Relaxed structures from a DFT study of the etch step (*Ge)2(*GeH)Ge• + Cl2(g) → (*Ge)2(*GeH)GeCl + Cl(g) (the dangling bond taking Cl from Cl2) on Ge(100)-(2×1), with one H on each dimer atom

They can include metastable forms, forms that only their symmetry keeps from distorting, and reference structures, such as a clean host or a free molecule. Many lattices were held, and may come from another functional. Learned potentials proposed many of the starting structures, and made any amorphous part.

A slab (2 Cl, 56 Ge and 23 H atoms, net moment 1 μB), relaxed in r2SCAN+rVV10 with the first 32 atoms held:
81
Lattice="11.3135 0 0 0 11.3135 0 0 0 27.5" pbc="T T F"
H 3.677 0.849 6.007
H 9.331 0.846 6
H 4.808 1.98 6.007
H 10.467 1.982 6
H 0.846 3.674 6
H 6.505 3.677 6.007
H 1.982 4.811 6
H 7.637 4.808 6.007
H 3.674 6.503 6
H 9.334 6.505 6.007
H 4.811 7.639 6
H 10.465 7.637 6.007
H 0.849 9.334 6.007
H 6.503 9.331 6
H 1.98 10.465 6.007
H 7.639 10.467 6
Ge 2.828 0 6.937
Ge 8.485 0 6.937
Ge 0 2.828 6.937
Ge 5.657 2.828 6.937
Ge 2.828 5.657 6.937
Ge 8.485 5.657 6.937
Ge 0 8.485 6.937
Ge 5.657 8.485 6.937
Ge 1.414 1.414 8.352
Ge 7.071 1.414 8.352
Ge 4.243 4.243 8.352
Ge 9.899 4.243 8.352
Ge 1.414 7.071 8.352
Ge 7.071 7.071 8.352
Ge 4.243 9.899 8.352
Ge 9.899 9.899 8.352
Ge 11.28 0.027 9.773
Ge 8.5 2.805 9.77
Ge 2.814 2.852 9.766
Ge 0.026 5.635 9.76
Ge 5.641 5.66 9.76
Ge 2.845 8.469 9.765
Ge 8.461 8.518 9.761
Ge 5.681 11.296 9.765
Ge 4.26 1.431 11.103
Ge 7.063 4.225 11.117
Ge 9.907 7.084 11.075
Ge 1.416 9.91 11.103
Ge 4.235 7.054 11.232
Ge 9.869 1.41 11.285
Ge 1.416 4.241 11.258
Ge 7.066 9.904 11.265
Ge 8.501 5.664 12.43
Ge 2.85 0.026 12.468
Ge 5.652 2.819 12.53
Ge 0 8.494 12.465
Ge 11.312 2.827 12.715
Ge 2.817 5.68 12.719
Ge 5.655 8.461 12.685
Ge 8.445 11.309 12.784
Ge 1.486 1.333 14.015
Ge 4.291 4.199 14.04
Ge 9.84 4.348 13.985
Ge 7.18 7.016 13.975
Ge 1.331 7.166 14.03
Ge 9.981 9.819 14.035
Ge 4.157 9.932 13.96
Ge 6.963 1.504 14.151
Ge 6.224 5.154 15.231
Ge 3.212 2.434 15.341
Ge 8.025 3.401 15.305
Ge 10.785 6.19 15.29
Ge 9.017 7.955 15.294
Ge 2.315 9.028 15.294
Ge 0.536 10.786 15.294
Ge 5.192 1.035 15.86
H 5.011 10.948 16.48
H 2.692 2.941 16.702
H 8.485 3.132 16.747
H 11.151 5.779 16.734
H 8.595 8.336 16.728
H 2.698 8.636 16.737
H 0.155 11.196 16.735
Cl 5.715 5.917 17.213
Cl 5.852 2.163 17.657

A slab (2 Cl, 56 Ge and 23 H atoms, net moment 1 μB), relaxed in r2SCAN+rVV10 with the first 32 atoms held:
81
Lattice="11.3135 0 0 0 11.3135 0 0 0 27.5" pbc="T T F"
H 3.677 0.849 6.007
H 9.331 0.846 6
H 4.808 1.98 6.007
H 10.467 1.982 6
H 0.846 3.674 6
H 6.505 3.677 6.007
H 1.982 4.811 6
H 7.637 4.808 6.007
H 3.674 6.503 6
H 9.334 6.505 6.007
H 4.811 7.639 6
H 10.465 7.637 6.007
H 0.849 9.334 6.007
H 6.503 9.331 6
H 1.98 10.465 6.007
H 7.639 10.467 6
Ge 2.828 0 6.937
Ge 8.485 0 6.937
Ge 0 2.828 6.937
Ge 5.657 2.828 6.937
Ge 2.828 5.657 6.937
Ge 8.485 5.657 6.937
Ge 0 8.485 6.937
Ge 5.657 8.485 6.937
Ge 1.414 1.414 8.352
Ge 7.071 1.414 8.352
Ge 4.243 4.243 8.352
Ge 9.899 4.243 8.352
Ge 1.414 7.071 8.352
Ge 7.071 7.071 8.352
Ge 4.243 9.899 8.352
Ge 9.899 9.899 8.352
Ge 11.291 0.023 9.763
Ge 8.508 2.805 9.766
Ge 2.808 2.85 9.76
Ge 0.021 5.634 9.764
Ge 5.633 5.682 9.764
Ge 2.849 8.464 9.766
Ge 8.465 8.503 9.764
Ge 5.682 11.291 9.763
Ge 4.24 1.413 11.092
Ge 7.068 4.244 11.094
Ge 9.903 7.073 11.102
Ge 1.411 9.899 11.095
Ge 9.899 1.411 11.266
Ge 1.418 4.242 11.258
Ge 4.243 7.073 11.266
Ge 7.075 9.897 11.262
Ge 5.662 2.828 12.461
Ge 8.484 5.645 12.468
Ge 11.31 8.492 12.471
Ge 2.83 11.311 12.456
Ge 0.016 2.818 12.721
Ge 2.825 5.66 12.728
Ge 5.658 8.489 12.728
Ge 8.493 11.302 12.732
Ge 1.5 1.323 14.02
Ge 6.985 1.474 14.013
Ge 4.314 4.166 14.026
Ge 9.857 4.326 14.017
Ge 7.149 6.998 14.029
Ge 1.336 7.157 14.023
Ge 9.985 9.82 14.048
Ge 4.165 9.986 14.019
Ge 7.943 3.377 15.204
Ge 5.126 0.53 15.295
Ge 3.357 2.295 15.283
Ge 6.156 5.156 15.319
Ge 10.789 6.195 15.292
Ge 9.012 7.952 15.296
Ge 2.306 9.018 15.285
Ge 0.539 10.787 15.303
H 5.513 0.143 16.738
H 2.971 2.683 16.728
H 8.362 2.958 16.689
H 11.171 5.798 16.736
H 8.615 8.309 16.742
H 2.699 8.626 16.728
H 0.187 11.176 16.751
Cl 8.691 1.26 17.445
Cl 9.057 10.786 18.485

A slab (2 Cl, 56 Ge and 23 H atoms, net moment 1 μB), relaxed in r2SCAN+rVV10 with the first 32 atoms held:
81
Lattice="11.3135 0 0 0 11.3135 0 0 0 27.5" pbc="T T F"
H 3.677 0.849 6.007
H 9.331 0.846 6
H 4.808 1.98 6.007
H 10.467 1.982 6
H 0.846 3.674 6
H 6.505 3.677 6.007
H 1.982 4.811 6
H 7.637 4.808 6.007
H 3.674 6.503 6
H 9.334 6.505 6.007
H 4.811 7.639 6
H 10.465 7.637 6.007
H 0.849 9.334 6.007
H 6.503 9.331 6
H 1.98 10.465 6.007
H 7.639 10.467 6
Ge 2.828 0 6.937
Ge 8.485 0 6.937
Ge 0 2.828 6.937
Ge 5.657 2.828 6.937
Ge 2.828 5.657 6.937
Ge 8.485 5.657 6.937
Ge 0 8.485 6.937
Ge 5.657 8.485 6.937
Ge 1.414 1.414 8.352
Ge 7.071 1.414 8.352
Ge 4.243 4.243 8.352
Ge 9.899 4.243 8.352
Ge 1.414 7.071 8.352
Ge 7.071 7.071 8.352
Ge 4.243 9.899 8.352
Ge 9.899 9.899 8.352
Ge 11.288 0.025 9.763
Ge 2.809 2.849 9.765
Ge 8.505 2.809 9.767
Ge 0.022 5.633 9.762
Ge 5.633 5.681 9.764
Ge 2.851 8.462 9.763
Ge 8.464 8.505 9.765
Ge 5.68 11.291 9.762
Ge 4.247 1.414 11.098
Ge 7.067 4.247 11.099
Ge 9.899 7.068 11.098
Ge 1.414 9.902 11.088
Ge 9.899 1.417 11.266
Ge 1.414 4.241 11.261
Ge 4.243 7.073 11.264
Ge 7.071 9.899 11.262
Ge 2.828 -0.001 12.456
Ge 5.666 2.831 12.472
Ge 8.485 5.646 12.473
Ge 0.002 8.486 12.456
Ge 8.478 0.005 12.73
Ge 0 2.831 12.731
Ge 2.827 5.659 12.723
Ge 5.657 8.489 12.729
Ge 1.498 1.333 14.015
Ge 6.994 1.499 14.039
Ge 4.318 4.177 14.027
Ge 9.821 4.318 14.037
Ge 7.132 6.985 14.031
Ge 1.335 7.155 14.015
Ge 9.99 9.832 14.015
Ge 4.162 9.986 14.02
Ge 5.121 0.536 15.289
Ge 3.354 2.305 15.276
Ge 7.956 3.362 15.303
Ge 6.17 5.135 15.328
Ge 10.794 6.187 15.284
Ge 9.022 7.95 15.254
Ge 2.301 9.015 15.282
Ge 0.536 10.788 15.287
H 5.492 0.151 16.74
H 2.961 2.682 16.722
H 8.35 2.967 16.743
H 11.178 5.828 16.736
H 8.642 8.35 16.716
H 2.686 8.626 16.728
H 0.149 11.17 16.734
Cl 8.164 6.503 18.09
Cl 7.669 4.991 19.344

A slab (2 Cl, 56 Ge and 23 H atoms, net moment 1 μB), relaxed in r2SCAN+rVV10 with the first 32 atoms held:
81
Lattice="11.3135 0 0 0 11.3135 0 0 0 27.5" pbc="T T F"
H 3.677 0.849 6.007
H 9.331 0.846 6
H 4.808 1.98 6.007
H 10.467 1.982 6
H 0.846 3.674 6
H 6.505 3.677 6.007
H 1.982 4.811 6
H 7.637 4.808 6.007
H 3.674 6.503 6
H 9.334 6.505 6.007
H 4.811 7.639 6
H 10.465 7.637 6.007
H 0.849 9.334 6.007
H 6.503 9.331 6
H 1.98 10.465 6.007
H 7.639 10.467 6
Ge 2.828 0 6.937
Ge 8.485 0 6.937
Ge 0 2.828 6.937
Ge 5.657 2.828 6.937
Ge 2.828 5.657 6.937
Ge 8.485 5.657 6.937
Ge 0 8.485 6.937
Ge 5.657 8.485 6.937
Ge 1.414 1.414 8.352
Ge 7.071 1.414 8.352
Ge 4.243 4.243 8.352
Ge 9.899 4.243 8.352
Ge 1.414 7.071 8.352
Ge 7.071 7.071 8.352
Ge 4.243 9.899 8.352
Ge 9.899 9.899 8.352
Ge 11.289 0.024 9.763
Ge 8.506 2.809 9.766
Ge 2.808 2.85 9.763
Ge 0.02 5.635 9.765
Ge 5.634 5.681 9.764
Ge 2.852 8.463 9.764
Ge 8.463 8.505 9.765
Ge 5.68 11.291 9.765
Ge 4.245 1.419 11.096
Ge 7.071 4.249 11.1
Ge 9.897 7.071 11.101
Ge 1.416 9.902 11.089
Ge 9.898 1.414 11.264
Ge 1.415 4.241 11.261
Ge 4.246 7.074 11.266
Ge 7.07 9.894 11.264
Ge 2.827 0.005 12.456
Ge 5.67 2.828 12.469
Ge 8.48 5.655 12.48
Ge 0.005 8.489 12.457
Ge 0.001 2.83 12.726
Ge 2.835 5.651 12.724
Ge 5.66 8.484 12.737
Ge 8.484 11.31 12.725
Ge 1.5 1.34 14.019
Ge 6.993 1.483 14.031
Ge 4.333 4.175 14.033
Ge 9.824 4.318 14.03
Ge 1.327 7.133 14.01
Ge 9.981 9.815 14.016
Ge 4.166 9.991 14.013
Ge 7.139 6.994 14.056
Ge 2.282 9.026 15.23
Ge 5.124 0.529 15.296
Ge 3.363 2.304 15.282
Ge 7.966 3.344 15.29
Ge 6.187 5.125 15.334
Ge 10.781 6.187 15.291
Ge 9.021 7.962 15.291
Ge 0.516 10.801 15.283
H 5.503 0.147 16.744
H 2.975 2.69 16.728
H 8.361 2.951 16.732
H 11.173 5.81 16.739
H 8.669 8.365 16.738
H 2.676 8.632 16.71
H 0.155 11.162 16.743
Cl 4.515 8.175 17.458
Cl 6.269 7.718 18.439

A slab (1 Cl, 56 Ge and 23 H atoms), relaxed in r2SCAN+rVV10 with the first 32 atoms held:
80
Lattice="11.3135 0 0 0 11.3135 0 0 0 27.5" pbc="T T F"
H 3.677 0.849 6.007
H 9.331 0.846 6
H 4.808 1.98 6.007
H 10.467 1.982 6
H 0.846 3.674 6
H 6.505 3.677 6.007
H 1.982 4.811 6
H 7.637 4.808 6.007
H 3.674 6.503 6
H 9.334 6.505 6.007
H 4.811 7.639 6
H 10.465 7.637 6.007
H 0.849 9.334 6.007
H 6.503 9.331 6
H 1.98 10.465 6.007
H 7.639 10.467 6
Ge 2.828 0 6.937
Ge 8.485 0 6.937
Ge 0 2.828 6.937
Ge 5.657 2.828 6.937
Ge 2.828 5.657 6.937
Ge 8.485 5.657 6.937
Ge 0 8.485 6.937
Ge 5.657 8.485 6.937
Ge 1.414 1.414 8.352
Ge 7.071 1.414 8.352
Ge 4.243 4.243 8.352
Ge 9.899 4.243 8.352
Ge 1.414 7.071 8.352
Ge 7.071 7.071 8.352
Ge 4.243 9.899 8.352
Ge 9.899 9.899 8.352
Ge 11.291 0.021 9.762
Ge 8.509 2.804 9.764
Ge 2.806 2.852 9.764
Ge 0.02 5.635 9.761
Ge 5.635 5.679 9.762
Ge 2.849 8.465 9.765
Ge 8.464 8.505 9.764
Ge 5.68 11.291 9.76
Ge 4.243 1.412 11.091
Ge 7.073 4.242 11.092
Ge 9.9 7.069 11.097
Ge 1.411 9.899 11.097
Ge 9.901 1.411 11.265
Ge 1.411 4.244 11.26
Ge 4.243 7.07 11.262
Ge 7.073 9.901 11.26
Ge 2.828 0 12.46
Ge 5.662 2.825 12.457
Ge 8.487 5.65 12.466
Ge 0 8.482 12.466
Ge 0.004 2.827 12.725
Ge 2.821 5.661 12.723
Ge 5.655 8.49 12.722
Ge 8.488 11.307 12.729
Ge 1.497 1.332 14.024
Ge 6.99 1.485 14.019
Ge 4.298 4.145 14.01
Ge 9.827 4.319 14.028
Ge 7.161 7.009 14.019
Ge 1.334 7.153 14.029
Ge 9.981 9.812 14.03
Ge 4.16 9.98 14.019
Ge 6.198 5.103 15.224
Ge 5.13 0.525 15.285
Ge 3.36 2.286 15.295
Ge 7.973 3.333 15.287
Ge 10.788 6.181 15.294
Ge 9.021 7.949 15.301
Ge 2.304 9.014 15.291
Ge 0.533 10.781 15.288
H 5.524 0.149 16.73
H 2.991 2.676 16.743
H 11.167 5.798 16.743
H 8.635 8.326 16.748
H 2.697 8.635 16.736
H 0.154 11.163 16.737
H 8.308 2.995 16.757
Cl 5.646 5.636 17.278
